compound & symmetry & system & method & remark & result \\
\hline
Ti$_{2}$CSi MAX phase & - & Ga dopant on a Si site (Ga$_{Si}$), 1 out of 8 & MACE-MPA-0 (machine-learned potential) & - & ΔE$_{sub}$ 0.1 eV \\
W3MoSSe7 & Pm & neutral Se vacancy (site 4 of 7), 24-atom cell, from the pure elements & rVV10 & - & formation energy E$_{f}$ 3.0 eV \\
trigonal ZrHf$_{4}$S$_{2}$Se$_{8}$ & P3m1 & neutral Se vacancy (V$_{Se}$) (site 5 of 8), simulation box of 45 atoms & r2SCAN+D3(BJ) & - & mean outward displacement of first-shell atoms from the defect site 0.306 angstrom; maximum change in position of a host atom 0.330 angstrom \\
monoclinic BaLi$_{2}$SiSTe$_{2}$Se & Cm & - & PET-OMat-S (machine-learned potential) & - & polycrystalline shear wave velocity 1.819 km s⁻¹; Debye temperature Θ$_{D}$ from the average sound velocity 199.1 K \\
tetragonal ScSbTe & I4/mmm & - & PBEsol & - & formation energy from the elements -0.9 eV/atom \\
tetragonal Cu$_{4}$La$_{3}$P$_{4}$O$_{2}$ & I4/mmm & (1 0 1) face, 7.9 Å thick & PBEsol & - & N(E) within ~0.2 eV of E$_{F}$ 0.251 states/eV per atom \\
BaCu2Si & R-3m & - & r²SCAN & - & unit cell dimension a 4.168 angstrom; c-axis lattice parameter 16.93 angstrom \\
trigonal CrMo$_{2}$NbN$_{4}$ & P3m1 & Ta dopant on a Nb site (Ta$_{Nb}$), 1 out of 4 & HSE06 & - & N(E) within ~0.4 eV of E$_{F}$ 0.382 states/eV per atom \\
orthorhombic ReVMo$_{2}$Te$_{8}$ & Imm2 & - & r2SCAN+rVV10 & - & m$_{e}$* 1.00 mₑ \\
rhombohedral SnCdNa$_{2}$Cl$_{6}$ & R3 & S dopant on a Cl site (S$_{Cl}$) (site 1 of 2), 1 out of 24 & ωB97X & doubtful & calculated widest DOS gap near the Fermi level E$_{F}$ 5.587 eV \\
hexagonal Sc$_{5}$Si$_{3}$ & P6$_{3}$/mcm & Fe dopant on a Si site (Fe$_{Si}$), 1 out of 12 & PBEsol & - & N(E) within ~0.4 eV of E$_{F}$ 0.748 states/eV per atom \\
orthorhombic Nb$_{11}$Ta & Immm & (0 0 1) face, 4.9 Å thick & vdW-DF2 & doubtful: it includes the strain energy of another functional's geometry & γ$_{surf}$ 2.0 J/m² \\
tetragonal Ga$_{2}$AgRh$_{2}$ & P4/mbm & (1 0 0) face, 7.1 Å thick & PBEsol & - & γ$_{surf}$ 1.9 J/m² \\
tetragonal Al$_{2}$RhTa & P4/mmm & (1 1 0) face, 16.5 Å thick & PBEsol & - & γ$_{surf}$ 2.2 J/m² \\
monoclinic cadmium diarsenide & P2$_{1}$/c & - & PET-OMAD-S (machine-learned potential) & - & cell volume per atom 27 A^3/atom \\
hexagonal Bi$_{2}$Si$_{3}$S$_{9}$ & P6$_{3}$/m & - & r²SCAN & - & formation energy from the elements -0.5 eV/atom \\
monoclinic NbTaBi$_{2}$O$_{8}$ & P2 & - & WC & - & cell volume per atom 13 A^3/atom \\
monoclinic silver tricyanomethanide & Cm & Co dopant on an Ag site (Co$_{Ag}$), 1 out of 4 & rev-vdW-DF2 & doubtful: it relaxed to a cell whose proportions differ from the given one's by over 8% & total magnetic moment per cell 2 μ_B; largest on-site spin moment 1.805 μ_B \\
Mg3BN3 & P4/mmm & neutral B interstitial, 56-atom cell, from the pure elements & BEEF-vdW & doubtful: it includes the strain energy of another functional's geometry & formation energy E$_{f}$ 2.2 eV \\
tetragonal Al$_{8}$NiCoRh$_{6}$ & I4/mmm & - & SCAN & - & optical reflectance for 589 nm light 46.20 %; k at 589 nm 2.522; n(193 nm) 2.497; k at 193 nm 1.699 \\
hexagonal AuAgCs$_{2}$Te$_{2}$ & P-6m2 & Ba dopant on a Cs site (Ba$_{Cs}$), 1 out of 8 & LAK & doubtful: it includes the strain energy of another functional's geometry & ΔE$_{sub}$ -0.2 eV \\
orthorhombic InPd$_{3}$Ag$_{3}$Sb & Imm2 & - & r²SCAN & - & theoretical density 10.40 g/cm3; average nearest-neighbor distance 2.775 angstrom; unit cell dimension a 4.787 angstrom; b 4.793 angstrom; c-axis lattice parameter 12.23 angstrom; average distance from Ag to its 10 nearest neighbors 2.895 angstrom \\
tetragonal CoMnS$_{2}$ & P-4m2 & isolated sheet, 3 layers thick & r2SCAN+D3(BJ) & - & N(E) within ~0.2 eV of E$_{F}$ 0.574 states/eV per atom \\
monoclinic ZrSe$_{2}$I$_{2}$ & C2/m & isolated sheet, 3 layers thick & rVV10 & doubtful: the cell may not be fully relaxed & calculated direct gap E$_{g}$,dir 1.098 eV \\
pyrochlore V$_{2}$Y$_{2}$O$_{7}$ & - & Pd dopant on a vanadium site (Pd$_{V}$), 1 out of 8 & mBEEF & doubtful: it includes the strain energy of another functional's geometry & ΔE$_{sub}$ 5.4 eV \\
rhombohedral VNb$_{2}$Hf$_{2}$C$_{5}$ & R-3m & - & HSE12s & - & N(E) within ~0.4 eV of E$_{F}$ 0.237 states/eV per atom \\
monoclinic Ir$_{3}$Co$_{5}$RhTi$_{3}$ & P2/m & - & r²SCAN & doubtful: two programs disagree under PBEsol & N(E) within ~0.4 eV of E$_{F}$ 0.972 states/eV per atom \\
tetragonal Mo$_{4}$Ta$_{5}$Hf & P4/mmm & (1 1 0) face, 6.8 Å thick & r2SCAN+rVV10 & - & N(E) within ~0.2 eV of E$_{F}$ 0.969 states/eV per atom \\
triclinic CoAuF$_{6}$ & P-1 & isolated sheet, 1 monolayer & rMS-RPBEl & - & largest on-site spin moment 3.078 μ_B \\
orthorhombic Ti$_{2}$HfN$_{2}$ & Immm & (0 1 0) face, 4.1 Å thick & r2SCAN+SOC & - & electron work function 2.9 eV \\
orthorhombic Ga$_{4}$IrCa & Pmma & - & r²SCAN & - & cell volume per atom 18 A^3/atom \\
CdBr2 & R-3m & sheet, 1 layer & HSE06+D3 & - & ionization potential 8.1 eV \\